First-principles data

Crystal & Space group & Case & Theory & Voronoi spin population of the atom [electrons] & Atomic s spin population ρs (PAW sphere) [electrons] & net p-electron spin within the atom's projector augmented-wave sphere [electrons] & Atomic d spin population ρd (PAW sphere) [electrons] \\
\hline
diamond cubic Si & Fd-3m, cubic & C–Au defect pair (C_Si–Au_Si), charge -1, spin 1, about C3v symmetry, nucleus: Si with 4 Si at 2.35 to 2.37 Å, 3.82 Å from the atom with the most spin, mean of 6 alike & HSE06 & 0.043 & 0.003 & 0.009 & 0.004 \\